DFT results

ordered In0.5Al0.5N in Cm by GGA-PBEsol → unit-cell edge length a 12.12 angstrom, lattice parameter b 3.307 angstrom, c-axis length 5.771 angstrom, ρ_calc 5.507 g/cc, average nearest-neighbor distance 1.959 angstrom, β (conventional cell) 117.7 deg
Ca-Gd-Al compound Ca3Gd2Al9 in R3m by PBE+U → unit-cell edge length a 5.596 angstrom, c-axis length 34.20 angstrom